Calculated properties

[r2SCAN] RuPdAl2 (Fm-3m): average volume per atom = 13.5 Å^3/atom
[r²SCAN+rVV10] silver mercury scandium iodide AgHgScI6 (P312): electron effective mass for density of states calculations = 0.24 m_e, minimum directional electron effective mass = 0.23 m_e, largest principal value of the conduction-band effective mass tensor = 0.29 m_e, interband spacing to the next-higher band at the electron band edge = 1.39 eV, m*_DOS,h = 0.97 m_e, m_h* along the lightest direction = 0.58 m_e
[r2SCAN] scandium ruthenium boride ScRuB2 (Pnma), wavelength: 633, thickness: 10: lowest of the three principal plasma energies = 1.97 eV, second-highest principal plasma energy divided by the highest = 0.98, R at 633 nm = 52 %, localised surface plasmon Q factor (−ε_1/ε_2) for 633 nm light = 0.00, L* = 77, CIE a* = 0.00
[r2SCAN] zinc tin sulfide Zn2SnS3 (Pnma): average volume per atom = 21.8 Å^3/atom
[r²SCAN+rVV10] thallium titanium fluoride Tl2TiF6 (P-3m1): highest Γ-point phonon frequency without LO–TO splitting = 594 1/cm, position of the strongest Raman peak between 120 and 400 cm⁻¹ = 261 1/cm, Raman efficiency of the most intense line between 120 and 400 cm⁻¹ = 142.1 10⁻⁹ per cm and steradian, total Raman dS/dΩ (non-LO modes, 120–400 cm⁻¹) = 160.4 10⁻⁹ per cm and steradian, fraction of the full spectrum's integrated Raman intensity due to the strongest line from 120 to 400 cm⁻¹ = 41 %
[r²SCAN+rVV10 with independent particles and HSE06's gap, where absorption reaches 1 per μm] platinum scandium bromide PtSc6Br10 (P-1) (remark: by direct transitions alone, 0.14 eV above the indirect gap): absorption onset (α = 1 μm⁻¹) = 1.42 eV
[r²SCAN+rVV10] yttrium osmium iodide Y2Os2I (R-3m): average volume per atom = 26.0 Å^3/atom
[r²SCAN+rVV10] γ-InSe (R3m): effective hole mass m_h* along the direction of largest mass = 1.65 m_e, vertical energy spacing from the valence band edge to the next band below = 1.22 eV, minimum interband spacing to the next-higher band over near-edge electron states = 1.64 eV, minimum energy spacing between the highest and second-highest valence bands near the band edge = 1.12 eV, average effective mass of the heavier carrier = 0.30 m_e [expt.: hole mass 0.17 m_e (γ, along c, photoluminescence)]
[r2SCAN] antifluorite Be2B: formation energy per atom = 0.05 eV atom⁻¹ [expt.: formation enthalpy -16.7 kcal/mol (298 K)]
[r2SCAN] Tm-Ag-Zn compound TmAgZn (Pnma): density ρ = 9.51 g/cc, signed distance to the hull of all other phases (positive above) = 47 meV atom⁻¹, N(E_F) = 0.59 per eV per atom
[r²SCAN+rVV10] rubidium indium bromide RbInBr2 (Amm2): binding energy E_B of the indirect exciton screened by both electronic and ionic polarisation = 0.0588 eV, phonon-screened binding energy E_b of the lowest-energy exciton = 0.0588 eV, ground-state exciton radius with lattice screening = 12.5 Å, 90th-percentile phonon energy weighted by contribution to ionic screening = 19 meV, phonon-screening-induced relative reduction in E_b of the lowest exciton = 60 %, ratio of direct exciton binding energy to highest polar phonon energy = 4.30
[r2SCAN] BaTa2Nb2O6 (P4/mmm): average volume per atom = 13.0 Å^3/atom
[r²SCAN+rVV10] thallium aluminum sulfide TlAlS2 (I-4m2): average volume per atom = 22.8 Å^3/atom
[r²SCAN with independent particles and HSE06's gap, where absorption reaches 1 per μm] magnesium beryllium phosphide Mg5BeP4 (P-3m1) (remark: 1.11 eV above the gap): absorption onset (α = 1 μm⁻¹) = 2.56 eV
[r²SCAN, of the electrons alone, at long wavelengths] Be7GeN6 (R-3m): RI = 2.136, Δn = 0.146
[r²SCAN+rVV10] Rb2AgAsCl6 (I4/m): density ρ = 3.52 g/cc, cohesive energy = 3.02 eV atom⁻¹
[r²SCAN+rVV10] Zn2NBr (Pna21): density ρ = 5.29 g/cc, signed distance to the hull of all other phases (positive above) = -101 meV atom⁻¹, cohesive energy = 2.93 eV atom⁻¹
[PBEsol] CuAu-type ZrHg: formation energy per atom = -0.31 eV atom⁻¹
[HSE06] rubidium indium oxide RbInO2 (R-3m): calculated minimum direct band gap = 3.82 eV, density ρ = 6.23 g/cc, signed distance to the hull of all other phases (positive above) = -27 meV atom⁻¹
[r2SCAN] MgO (Fm-3m): magnetization M = 0.00 Bohr magnetons per atom
[r2SCAN] Ti-Mo compound TiMo (Fd-3m): magnetization M = 0.51 Bohr magnetons per atom
[r2SCAN] palladium indium boride Pd6In2B (P4/mmm): average volume per atom = 15.3 Å^3/atom
[r²SCAN+rVV10] zirconium tin oxide ZrSnO4 (P2/c): electron effective mass for density of states calculations = 1.49 m_e, minimum directional electron effective mass = 0.67 m_e, largest principal value of the conduction-band effective mass tensor = 1.56 m_e, interband spacing to the next-higher band at the electron band edge = 0.74 eV, m*_DOS,h = 4.39 m_e, m_h* along the lightest direction = 2.24 m_e
[PBEsol] barium strontium tin silicide Ba3SrSn3Si (Pmm2): formation energy per atom = -0.64 eV atom⁻¹